Computed values

anatase polymorph of TiO₂ with 2 In and 1 Mo incorporated substitutionally at Ti sites for every 16 formula units, most stable arrangement identified, C2 cell fully relaxed at 0 GPa, ideal anatase axis convention with a ≤ b | PBEsol on r2SCAN+rVV10 geometries (remark: not checked against measurements) | mean Born effective charge of Mo along a: 6.14 e | mean Born effective charge of Mo along b: 6.14 e | mean Born effective charge of Mo along c: 6.92 e | mean Born effective charge of O along a: -3.04 e | mean Born effective charge of O along b: -3.04 e | mean Born effective charge of O along c: -2.66 e